the reaction Mo(NH2)Cl3* → Mo(NH2)Cl2* + Cl* on Mo/N-terminated β-Mo2N(001)
functional: RPBE//rev-vdW-DF2
activation energy from the adsorbed reactant: 0.54 eV

2×1-reconstructed Si(100) slab with both atoms of every dimer singly F-terminated, C atom (in C3H9Si; bonded to 3 H and Si; one of 3 alike) of reacted SiHMe3 (split into C3H9FSi (with F from the slab, with no bond to the surface) and H (on Si)), at a coverage of 0.85/nm²
functional: r2SCAN ΔSCF on r2SCAN+rVV10 geometries
remark: its lab check passed, but had no case like this; other products may be lower
C 1s core ionization energy (relative to the vacuum level of the surface with no adsorbate, calibrated using one experimental peak): 290.01 eV

ScPdSn [P-62c, No. 190], cell and coordinates from the r²SCAN meta-GGA
functional: PBEsol
(ρ₀λ)_a, constant mean free path: 74.1 ×10⁻¹⁶ Ω m²
product of bulk resistivity and electron mean free path for current along c, with constant mean free path: 20.7 ×10⁻¹⁶ Ω m²
ρλ product (constant mean free path, from the direction-averaged conductivity): 39.9 ×10⁻¹⁶ Ω m²

surface-bound SiCl2CH3 on IrSi (011) in the b < a < c axis setting, Si-terminated
functional: rev-vdW-DF2
minimum bond length from adsorbed-species silicon to surface iridium: 2.28 Å
minimum bond length from adsorbed-species chlorine to surface silicon: 2.47 Å
carbon–hydrogen bond length in the adsorbate: 1.10 Å
carbon–silicon bond length in the adsorbate: 1.86 Å
max. Si-Cl bond length (adsorbate): 2.25 Å

atomic N adsorbed on clean Mo(110), surface coverage 0.89 /nm²
functional: r2SCAN+rVV10
remark: this method missed its lab check
adsorption energy (negative if bound): -6.75 eV
adsorption energy per half N2 molecule consumed, free N2 as reference: -1.96 eV

polar orthorhombic Hf0.5Zr0.5O2 (space group 29) with cation-site Sc at 12.5% and compensating O vacancies on 3.12% of the O sublattice, ε_biax = 0%, (001) film, one Hf14Zr14Sc4O62 SQS, monodomain, axes: 1 long, 3 along P (P = 0 in fluorite)
functional: r2SCAN+rVV10
remark: functionals disagree widely
clamped-ion contribution to the piezoelectric constant e33: 0.51 C/m²
ionic contribution to the piezoelectric coefficient e33: -0.97 C/m²

amorphous In-Ga-Zn-O (In:Ga:Zn = 4:2:3), O atom (bonded to 2 In and 1 Zn; 3.54 Å from the defect) at an O vacancy (charge +2; the missing O was bonded to 2 In, 1 Ga and 1 Zn; nearest metals Ga at 2.1 Å, In at 2.4 Å, In at 2.5 Å, Zn at 2.7 Å and In at 3.0 Å)
functional: r2SCAN
remark: such values missed their lab check; a learned potential made the glass
¹⁷O NMR quadrupolar coupling parameter C_Q: 5.59 MHz
electric field gradient asymmetry parameter: 0.38

bare (010) surface of NiSi (space group Pnma, b < a and b < c), O atom (in CO; bonded to C) of reacted Cr(CO)6 (split into C5CrO5 (on Ni and Si) and CO (on Ni)), at a coverage of 0.89/nm²
functional: r2SCAN+rVV10
remark: the thin slab distorts; the surface is metastable, as it has a lower form; other products may be lower
r(O-C): 1.14 Å
height z (z = 0 at the top heavy atom of the adsorbate-free surface): 2.9 Å

molybdenum monocarbide [P-6m2, No. 187], diffusion of interstitial hydrogen
functional: PBEsol on rescaled r2SCAN geometries
remark: not checked against measurements; one hop wasn't confirmed by a DFT saddle, so a barrier may be higher
classical energy barrier to three-dimensional migration (no ZPE): 1.18 eV
3D diffusion barrier with r2SCAN zero-point correction: 1.20 eV

gaseous MoOF4, name: tetrafluorooxomolybdenum
functional: CCSD(T)//ωB97X-D3(BJ)
remark: not checked against measurements
vertical ionization energy: 14.59 eV
adiabatic ionization energy (AIE): 13.24 eV
EA (vertical): 2.84 eV
electron affinity E(optimized neutral) − E(optimized anion): 3.43 eV
E(neutral) − E(anion) at the anion's equilibrium geometry: 3.85 eV

the reaction O2* → 2 O* on Ir(111) precovered with 1.9 (EtCp) per nm², 1.61 nm² cell
functional: r2SCAN+rVV10//rev-vdW-DF2
remark: the same calculation in rev-vdW-DF2 missed its lab check on clean surfaces' barriers; any barrier to entering the layer is left out
transition-state energy relative to the gas-phase reactant: -1.45 eV

reaction SiCl2CH3* → SiClCH3* + Cl* on Ru/Si-terminated CsCl-type RuSi(110)
functional: r2SCAN+rVV10//rev-vdW-DF2
remark: the same calculation in rev-vdW-DF2 missed its lab check
activation energy from the adsorbed reactant: 0.78 eV

an isolated pair of neutral Ag and Sb atoms, lowest electronic state found, head-on collision, by centre-of-mass energy
functional: scalar-relativistic Hartree-Fock
remark: not checked against measurements
r_min at 1000 eV: 0.722 Å
r_min at 3000 eV: 0.522 Å

a free-standing (001) film of 2 cation layers cut from tetragonal (P42/nmc) Hf0.5Zr0.5O2, indexed on a 3.6 × 3.6 × 5.2 Å cell, Hf and Zr in alternate planes, with 2 × (O replaced by 2 F) on each face per 26 Å² cell
functional: r2SCAN+rVV10
remark: not checked against measurements; the film left that phase as it relaxed, and what it became depends on the search; the k-mesh can miss a band edge
ionization energy averaged over both surfaces: 8.06 eV
electron affinity referenced to the mean vacuum level of the two surfaces: 3.22 eV
calculated bandgap energy (counting any surface states): 4.84 eV

bare Mo(110) versus bare amorphous Al2O3, initial uptake of MoCl5 after the inhibitor aniline (100 Pa; a layer with a one-molecule gap in each cell wherever it stays), precursor at 10 Pa
functional: transition-state theory on r2SCAN+rVV10 (no better than guessing on published processes)
remark: this method missed its lab check on sticking probabilities; first steps on ideal surfaces, not a film's selectivity; one patch of a glass that a learned potential made; this approach missed its lab check on selectivity; uptake on Mo(110) may be too high; uptake on bare Al2O3 may be too high
log10 of the uptake rate on Mo(110) over that on bare Al2O3 (250 °C): 0.0
log10 of the uptake rate on Mo(110) over that on bare Al2O3 (400 °C): 0.0
log10 of the uptake rate on Mo(110) over that on bare Al2O3 (550 °C): 0.0

the reaction CH3CH2OH* + F* → CH3CH2O* + HF* on Rh(111)
functional: harmonic transition-state theory on rev-vdW-DF2
remark: this method missed its lab check on barriers
log10 of the backward rate constant in site⁻¹ s⁻¹ at 300 °C and unit coverages: 11.2

splitting of a free GeF(OH) molecule into neutral Ge(OH) and F fragments
functional: PBE0-D3(BJ)//ωB97X-D3(BJ)
remark: not checked against measurements
bond dissociation energy D_0: 5.53 eV

reaction Ru(MeCp)2(g) + 24 H2O(g) → Ru(s) + 12 CO2(g) + 31 H2(g)
functional: r2SCAN+rVV10//rev-vdW-DF2
remark: this method missed its lab check, putting depositions too far uphill
electronic contribution to the reaction energy: 13.45 eV
ΔG at 200 °C with each gas at 1 bar: -1.05 eV
ΔG at 300 °C with each gas at 1 bar: -2.94 eV
ΔG at 400 °C with each gas at 1 bar: -4.92 eV

gas-phase reaction S(NEt2)2 → S(NEt2) + NEt2
functional: r2SCAN-D4//PBE0-D3(BJ)
remark: not checked against measurements
bond-breaking enthalpy at 298 K: 163.8 kJ/mol

GaEt3 adsorbed on fluorinated monoclinic HfO2(001), with 7.6 bridging F per nm², molecular adsorption, coverage 0.95 nm⁻²
functional: rev-vdW-DF2//r2SCAN+rVV10
remark: not checked against measurements; one of several forms of this termination; the surface is metastable, as it has a lower form
adsorption energy (negative if bound): -1.04 eV

electron-impact fragmentation of CoCl3 gas into the cation CoCl2⁺ and the atomic anion Cl⁻
functional: PBE0-D3(BJ)//ωB97X-D3(BJ)
remark: not checked against measurements
E_th (thermochemical, 0 K): 8.81 eV

fluorite-type AuIn2, (001) single crystal, in-plane transport perpendicular to [110], fully diffuse surface scattering (p = 0)
functional: r2SCAN + a Boltzmann size-effect model
remark: not checked against measurements; its bulk resistivity comes from a calculation that missed its lab check
resistivity of a 5 nm wide square wire at 295 K: 31.6 μΩ cm
resistivity of a 10 nm wide square wire at 295 K: 19.4 μΩ cm
resistivity of a 20 nm wide square wire at 295 K: 13.3 μΩ cm

the gas-phase dissociative electron attachment e⁻ + Al(CF3) → Al⁻ + CF3
functional: CCSD(T)//ωB97X-D3(BJ)
remark: not checked against measurements
E_th (thermochemical, 0 K): 2.66 eV

splitting of a free IrH(CO) molecule into neutral Ir(CO) and H fragments
functional: PBE0-D3(BJ)//ωB97X-D3(BJ)
remark: not checked against measurements; includes a large, rough spin-orbit shift
bond dissociation energy D_0: 2.69 eV